Formula, Space group, Case, Method, Remark, Result, observed
monoclinic Lu6 Mg1 O32 Ta8 Zr1, C2, spin-paired calculation, r2SCANh, -, E_f -3.48 eV per atom, -
Cu2ZnSiS4, Pc, -, HSE, -, theoretical energy band gap 3.07 eV, "Cu2ZnSiS4 (orthorhombic, wurtzite-derived, Pmn21): band gap 2.94 eV"
La7Cu16ZnO32, P1, -, HSE, -, cell volume per atom 11.8 Å3/atom, -
Nb5Te4, I4/m, (120) surface, r2SCAN+rVV10, perhaps lowered by a distortion, E_surf 0.67 J/m^2, -
thulium aluminum garnet (Tm3Al5O12), -, -, r²SCAN, -, crystal density 6.58 g/cm³; ΔE vs. competing phases -20 meV per atom, density 6.48 g/cm³ (garnet)
GdCuO2, R-3m, -, HSE, -, bulk modulus calculated with the HSE06 hybrid functional 120 GPa; HSE06 shear modulus G 36 GPa; Young's modulus calculated with HSE06 97 GPa, -
HfZn2Ge, P4/mmm, (111) surface, r²SCAN, -, E_surf 1.10 J/m^2, -
monoclinic As1 Se4 Te1, C2/m, -, r2SCAN+rVV10, -, E_f 0.01 eV per atom, -
orthorhombic calcium bismuth oxide (Ca3Bi2O), Pbam, (111)-oriented surface, r²SCAN, -, E_surf 0.59 J/m^2, -
Ag3AsS4, Pmn21, P on S's site, "the study of a defect (r2SCAN, against HSE06's band edges)", -, "energy of formation of the defect with the Fermi energy at the gap centre, in the growth limit that favours it 2.13 eV", -
alpha-Sr2CrO4, -, -, r²SCAN, -, E_f -2.81 eV per atom, -
rhombohedral Ba1 Cs2 O6 P2 (11-20) surface, R-3m, -, r²SCAN, -, E_surf 0.58 J/m^2, -
trigonal La3 S2 Te1 (10-12) surface, P-3m1, -, r²SCAN, -, E_surf 0.54 J/m^2, -
orthorhombic As1 Se4 Tl3, Pnma, -, HSE, -, theoretical lowest direct bandgap 1.39 eV; theoretical electronic band gap Eg with SOC included 1.25 eV, -
trigonal lithium strontium selenide (Li2SrSe2), P-3m1, -, r²SCAN, -, E_f -1.80 eV per atom, -
Y7ScO12, C2/c, -, r²SCAN, -, bulk modulus K 151 GPa, -
hexagonal hafnium copper silicide (Hf3Cu4Si2), P-62m, fluorine interstitial (F_i), r²SCAN, -, Eb of one added F atom 1.73 eV; relaxation volume Ω_rel of an interstitial fluorine atom 11.1 Å³; ΔM_tot of the cell on adding one F atom 0.00 Bohr magnetons, -
orthorhombic sodium silver selenide (Na3AgSe2), Ibam, -, DD-r2SCANH with spin-orbit coupling, -, theoretical energy band gap 2.72 eV, -
tetragonal Sm-Ti-Ir compound SmTi2Ir2, I4/mmm, -, r²SCAN, -, crystal density 10.78 g/cm³; ΔE vs. competing phases -62 meV per atom; DOS at EF 0.98 per eV per atom, -
YSb15O24, Pm, -, r²SCAN, or more, electron effective mass in the heaviest direction 50 m_e, -
monoclinic barium strontium iodide (BaSr2I6), C2/c, -, "derived from HSE06, and from the study of self-trapping (r2SCAN+rVV10, with the carrier's self-interaction removed), with any spin-orbit correction", -, theoretical separation of the self-trapped hole level from the CBM (any SOC correction included in the gap) 2.74 eV, -
Mg15Hf48BiN16, Fmm2, -, r²SCAN, -, bulk modulus K 124 GPa, -
pyrochlore neodymium hafnate, -, "neutral missing oxygen atom (VO), O-rich conditions", r²SCAN, -, E_form 6.60 eV, -
Cd3BeSe4, I-42m, -, r2SCAN+rVV10, -, smallest splitting between the lowest and next conduction bands near the conduction band minimum 1.64 eV; electron effective mass in the lightest direction 0.14 m_e; electron effective mass in the heaviest direction 0.15 m_e; absolute CBM offset between spin channels 0.00 eV; splitting between the lowest and next conduction bands at the conduction band minimum 1.71 eV; smallest separation ΔE_min to the next band for near-edge hole states 0.00 eV, -
orthorhombic rubidium thallium selenide (RbTlSe3), Cmc21, -, r2SCANh, -, E_f -0.63 eV per atom, -
trigonal lanthanum gallium hafnium oxide (La3Ga5HfO14), P321, -, r²SCAN, -, theoretical lowest direct bandgap 4.55 eV, -
trigonal Se2 Te1 Zn3 (11-20) surface, P3m1, -, r2SCAN+rVV10, -, valence band maximum below the vacuum level 5.66 eV, -
monoclinic bismuth scandium sulfide (BiSc6S3), P21/m, -, r²SCAN, -, theoretical energy band gap 0.00 eV, -
orthorhombic Mg-Co-Ni compound MgCoNi, Amm2, -, r²SCAN, -, "max. atomic moment 1.87 Bohr magnetons; μ_0M_s 0.61 T; absolute value of the spin polarization at EF 45 %; lowest energy among non-FM spin configurations, referenced to FM 15 meV per magnetic atom", -
tetragonal copper cadmium aluminum telluride (CuCdAlTe3), I-42d, (110)-oriented surface, r2SCAN+rVV10, -, valence band maximum below the vacuum level 5.14 eV, -
monoclinic Co-Al compound Co6Al19 (001) surface, C2/m, spin-paired calculation, r²SCAN, -, E_surf 1.49 J/m^2, -
tetragonal Ni-Cu compound NiCu8 (110) surface, I4/mmm, spin-paired calculation, r²SCAN, -, work function φ 4.58 eV, -